DFT results

Pt3Au6Zn2Hg (Cmm2) was studied in PBEsol, where its bulk modulus K equals 174 GPa. HfRh2Ni (P4/mmm) was studied in SevenNet-l3i5 (machine-learned potential), where its bulk modulus K equals 189 GPa. Within HSE06, RbK3Br4F4 (Amm2) is found to have a bulk modulus K of 20 GPa. Na8Se3O (Pm-3m) was studied in PBEsol, where its bulk modulus K equals 28 GPa. Within PBEsol, Ta4FeCo (I422) is found to have a bulk modulus K of 238 GPa. Within PET-OMAD-S (machine-learned potential), BaLi2Se2 (I4/mmm) is found to have a bulk modulus K of 38 GPa. Al4AsBi3 (Pmm2) was studied in MACE-MPA-0 (machine-learned potential), where its bulk modulus K equals 49 GPa. Pt2CuLi (Fm-3m) was studied in HSE06, where its bulk modulus K equals 156 GPa.